First-principles data

Q: What does DD-PBE0 on HSE06 geometries give for cobalt replacing hafnium (Co$_\text{Hf}$) in monoclinic hafnium oxide (q = +2, S = 3/2, approximately C1 symmetry) (remark: a lower, rearranged state exists; the ground state is unsure)?
A: The total spin-up minus spin-down population of the Co atoms is 1.05 electrons, the total spin-up minus spin-down population of the Hf atoms is -0.04 electrons and the total spin-up minus spin-down population of the O atoms is 1.99 electrons.